Simulation summary

amorphous In-Ga-Zn oxide (In:Ga:Zn = 1:2:1), O atom (bonded to 1 In, 1 Ga and 1 Zn; 3.59 Å from the defect) at an O vacancy (charge +2; the missing O was bonded to 2 In, 1 Ga and 1 Zn; nearest metals Ga at 2.1 Å, In at 2.3 Å, Zn at 2.6 Å, In at 3.1 Å and Zn at 3.3 Å) / DFT (r2SCAN) (remark: such values missed their lab check; a learned potential made the glass) / oxygen-17 quadrupolar coupling C_Q 5.35 MHz / electric field gradient asymmetry parameter 0.36
amorphous ternary oxide containing indium and zinc in a mole ratio of 1 to 1, O atom (bonded to 3 In and 1 Zn at 1.93 to 2.18 Å), defect-free quenched configuration #7 / HSE06 on r2SCAN geometries (remark: such values missed their lab check; a learned potential made the glass; the sign means little, as η is near 1) / oxygen-17 quadrupolar coupling C_Q -1.91 MHz
amorphous ternary oxide containing gallium and zinc in a mole ratio of 1 to 5, O atom (bonded to 1 Ga and 3 Zn at 1.89 to 2.11 Å), defect-free quenched configuration #3 / HSE06 on r2SCAN geometries (remark: such values missed their lab check; a learned potential made the glass) / oxygen-17 quadrupolar coupling C_Q -2.93 MHz
amorphous ternary oxide containing gallium and zinc in a mole ratio of 2 to 1, O atom (bonded to 2 Ga and 2 Zn; 3.57 Å from the defect) at an O vacancy (charge +2; the missing O was bonded to 2 Ga and 2 Zn; nearest metals Ga at 2.1 Å, Ga at 2.3 Å, Zn at 2.4 Å, Zn at 2.7 Å and Ga at 3.6 Å) / HSE06 on r2SCAN geometries (remark: such values missed their lab check; a learned potential made the glass) / oxygen-17 quadrupolar coupling C_Q -2.82 MHz
amorphous In-Ga oxide (In:Ga = 1:1), O atom (bonded to 3 Ga at 1.88 to 1.93 Å), defect-free, quenched sample 7 / DFT (r2SCAN) (remark: such values missed their lab check; a learned potential made the glass) / oxygen-17 quadrupolar coupling C_Q 5.06 MHz / electric field gradient asymmetry parameter 0.35
amorphous In-Ga oxide (In:Ga = 2:1), O atom (bonded to 2 In and 2 Ga; 3.88 Å from the defect) at an O vacancy (charge 0; the missing O was bonded to 3 In; nearest metals In at 1.6 Å, In at 1.9 Å, In at 2.3 Å, In at 3.3 Å and In at 3.5 Å) / HSE06 on r2SCAN geometries (remark: such values missed their lab check; a learned potential made the glass) / oxygen-17 quadrupolar coupling C_Q -1.21 MHz
amorphous ternary oxide containing indium and gallium in a mole ratio of 1 to 2, O atom (bonded to 2 In and 1 Ga; 3.73 Å from the defect) at an O vacancy (charge 0; the missing O was bonded to 2 In and 1 Ga; nearest metals Ga at 1.5 Å, In at 1.8 Å, In at 2.3 Å, Ga at 3.4 Å and Ga at 3.4 Å) / DFT (r2SCAN) (remark: such values missed their lab check; a learned potential made the glass) / oxygen-17 quadrupolar coupling C_Q 5.35 MHz / electric field gradient asymmetry parameter 0.31
a-In–Ga–Zn–O with cation ratio In:Ga:Zn = 3:2:1, O atom (bonded to 2 In and 1 Ga; 3.71 Å from the defect) at interstitial H (charge -1; as H on metal; nearest metals Zn at 1.7 Å, In at 1.8 Å, In at 2.6 Å, In at 3.3 Å and Ga at 3.7 Å) / LAK on r2SCAN geometries (remark: such values missed their lab check; a learned potential made the glass; usually not the lowest form at this charge) / oxygen-17 quadrupolar coupling C_Q 5.40 MHz
a-In–Ga–Zn–O with cation ratio In:Ga:Zn = 2:3:1, O atom (bonded to 2 In and 1 Ga; 2.79 Å from the defect) at interstitial H (charge +1; as a hydroxyl; nearest metals Ga at 2.4 Å, Ga at 2.5 Å, Ga at 2.9 Å, Ga at 2.9 Å and In at 3.4 Å) / LAK on r2SCAN geometries (remark: such values missed their lab check; a learned potential made the glass) / oxygen-17 quadrupolar coupling C_Q 4.19 MHz
amorphous In-Ga oxide (In:Ga = 1:5), O atom (bonded to 2 In and 1 Ga at 1.80 to 2.19 Å), defect-free, quenched sample 8 / DFT (r2SCAN) (remark: such values missed their lab check; a learned potential made the glass) / oxygen-17 quadrupolar coupling C_Q 4.20 MHz / electric field gradient asymmetry parameter 0.18
amorphous ternary oxide containing indium and zinc in a mole ratio of 5 to 1, O atom (bonded to 3 In and 1 Zn; 2.87 Å from the defect) at interstitial H (charge -1; as H on metal; nearest metals In at 1.9 Å, In at 2.0 Å, In at 2.8 Å, Zn at 3.0 Å and In at 3.2 Å) / DFT (r2SCAN) (remark: such values missed their lab check; a learned potential made the glass; usually not the lowest form at this charge; includes a lasting rearrangement of the glass) / oxygen-17 quadrupolar coupling C_Q -1.36 MHz / electric field gradient asymmetry parameter 0.49
amorphous In-Ga-Zn oxide (In:Ga:Zn = 1:4:1), O atom (bonded to 2 In and 1 Ga; 3.22 Å from the defect) at an O vacancy with one H 2.6 Å away (charge -1; as H on metal; the missing O was bonded to 1 In and 2 Ga; the metals nearest to the vacant site are Ga at 1.4 Å, In at 1.9 Å, Ga at 2.1 Å, Zn at 3.1 Å and Ga at 3.4 Å) / LAK on r2SCAN geometries (remark: such values missed their lab check; a learned potential made the glass; metals trap two of the electrons, and in HSE06 such forms are almost never as stable as charge +1) / oxygen-17 quadrupolar coupling C_Q 4.56 MHz
amorphous In-Ga-Zn oxide (In:Ga:Zn = 4:1:1), O atom (bonded to 3 In and 1 Ga; 2.84 Å from the defect) at interstitial H (charge -1; as H on metal; nearest metals Zn at 1.8 Å, In at 1.8 Å, Zn at 3.2 Å, Ga at 3.4 Å and Ga at 3.7 Å) / LAK on r2SCAN geometries (remark: such values missed their lab check; a learned potential made the glass; usually not the lowest form at this charge; includes a lasting rearrangement of the glass; the sign means little, as η is near 1) / oxygen-17 quadrupolar coupling C_Q -2.69 MHz
amorphous ternary oxide containing indium and zinc in a mole ratio of 2 to 1, O atom (bonded to 2 In and 1 Zn at 2.01 to 2.15 Å), defect-free quenched configuration #6 / HSE06 on r2SCAN geometries (remark: such values missed their lab check; a learned potential made the glass) / oxygen-17 quadrupolar coupling C_Q 5.26 MHz
amorphous ternary oxide containing indium and zinc in a mole ratio of 1 to 5, O atom (bonded to 1 In and 3 Zn; 2.87 Å from the defect) at an O vacancy holding one H (charge +1; as H on metal; the missing O was bonded to 2 In and 1 Zn; nearest metals Zn at 2.0 Å, In at 2.1 Å, In at 2.5 Å, Zn at 2.8 Å and Zn at 3.2 Å) / DFT (r2SCAN) (remark: such values missed their lab check; a learned potential made the glass) / oxygen-17 quadrupolar coupling C_Q -2.12 MHz / electric field gradient asymmetry parameter 0.05
amorphous Ga2O3, O atom (neighbours Ga at 1.85 Å (which has 4 O), Ga at 1.87 Å (4 O), Ga at 1.95 Å (5 O); 3.12 Å from the defect) at an O vacancy (charge 0; the missing O was bonded to 3 Ga; nearest metals Ga at 1.6 Å, Ga at 1.7 Å, Ga at 1.8 Å, Ga at 3.2 Å and Ga at 3.4 Å) / DFT (r2SCAN) (remark: such values missed their lab check; a learned potential made the glass) / oxygen-17 quadrupolar coupling C_Q 6.21 MHz / electric field gradient asymmetry parameter 0.32
amorphous In-Ga-Zn oxide (In:Ga:Zn = 1:1:4), O atom (bonded to 2 In and 2 Zn; 3.14 Å from the defect) at interstitial H (charge -1; as H on metal; nearest metals Zn at 1.6 Å, Zn at 1.7 Å, In at 2.9 Å, In at 2.9 Å and Zn at 3.0 Å) / DFT (r2SCAN) (remark: such values missed their lab check; a learned potential made the glass; usually not the lowest form at this charge) / oxygen-17 quadrupolar coupling C_Q 3.51 MHz / electric field gradient asymmetry parameter 0.50
a-In–Ga–Zn–O with cation ratio In:Ga:Zn = 5:1:6, O atom (bonded to 2 In and 1 Zn; 1.52 Å from the defect) at interstitial H (charge +1; as a hydroxyl; nearest metals Zn at 2.2 Å, In at 2.5 Å, Zn at 2.5 Å, In at 2.5 Å and In at 2.6 Å) / DFT (r2SCAN) (remark: such values missed their lab check; a learned potential made the glass) / oxygen-17 quadrupolar coupling C_Q 3.95 MHz / electric field gradient asymmetry parameter 0.25
a-In–Ga–Zn–O with cation ratio In:Ga:Zn = 2:1:2, O atom (bonded to 2 In and 2 Zn; 3.19 Å from the defect) at interstitial H (charge -1; as H on metal; nearest metals Zn at 1.6 Å, In at 1.9 Å, Ga at 3.4 Å, Zn at 3.5 Å and Zn at 3.5 Å) / HSE06 on r2SCAN geometries (remark: such values missed their lab check; a learned potential made the glass; usually not the lowest form at this charge) / oxygen-17 quadrupolar coupling C_Q 1.03 MHz
amorphous ternary oxide containing gallium and zinc in a mole ratio of 1 to 2, O atom (bonded to 1 Ga and 3 Zn; 3.69 Å from the defect) at an O vacancy holding one H (charge +1; as H on metal; the missing O was bonded to 1 Ga and 2 Zn; nearest metals Ga at 1.7 Å, Zn at 1.9 Å, Zn at 3.3 Å, Zn at 3.3 Å and Ga at 3.3 Å) / DFT (r2SCAN) (remark: such values missed their lab check; a learned potential made the glass) / oxygen-17 quadrupolar coupling C_Q 2.25 MHz / electric field gradient asymmetry parameter 0.81
a-In–Ga–Zn–O with cation ratio In:Ga:Zn = 5:1:3, O atom (bonded to 2 In and 1 Zn; 3.76 Å from the defect) at interstitial H (charge -1; as a hydroxyl; nearest metals In at 2.3 Å, Zn at 2.5 Å, In at 2.5 Å, In at 2.7 Å and Zn at 3.0 Å) / DFT (r2SCAN) (remark: such values missed their lab check; a learned potential made the glass; metals trap two of the electrons, and in HSE06 such forms are almost never as stable as charge +1; includes a lasting rearrangement of the glass) / oxygen-17 quadrupolar coupling C_Q 4.10 MHz / electric field gradient asymmetry parameter 0.60
amorphous ternary oxide containing gallium and zinc in a mole ratio of 5 to 1, O atom (bonded to 3 Ga and 1 Zn; 3.83 Å from the defect) at interstitial H (charge +1; as a hydroxyl; nearest metals Ga at 2.5 Å, Ga at 2.6 Å, Ga at 3.1 Å, Ga at 3.4 Å and Ga at 3.5 Å) / LAK on r2SCAN geometries (remark: such values missed their lab check; a learned potential made the glass) / oxygen-17 quadrupolar coupling C_Q 3.57 MHz
amorphous In-Zn oxide (In:Zn = 1:3), O atom (bonded to 1 In and 3 Zn; 3.86 Å from the defect) at an O vacancy holding one H (charge -1; as H on metal; the missing O was bonded to 1 In and 3 Zn; nearest metals Zn at 1.3 Å, In at 2.0 Å, Zn at 2.1 Å, Zn at 2.3 Å and Zn at 3.1 Å) / HSE06 on r2SCAN geometries (remark: such values missed their lab check; a learned potential made the glass; it may ionize in a larger cell; metals trap two of the electrons, and in HSE06 such forms are almost never as stable as charge +1) / oxygen-17 quadrupolar coupling C_Q 3.15 MHz
amorphous In2O3, O atom (bonded to 4 In; 3.87 Å from the defect) at interstitial H (charge +1; as a hydroxyl; nearest metals In at 2.4 Å, In at 2.7 Å, In at 2.7 Å, In at 2.8 Å and In at 2.8 Å) / HSE06 on r2SCAN geometries (remark: such values missed their lab check; a learned potential made the glass) / oxygen-17 quadrupolar coupling C_Q 3.47 MHz